DFT results

Calculations on CaSiP2O8 (C2/c) with r²SCAN (remark: doubtful: it includes the strain energy of another functional's geometry) yield a formation energy of -2.84 eV per atom.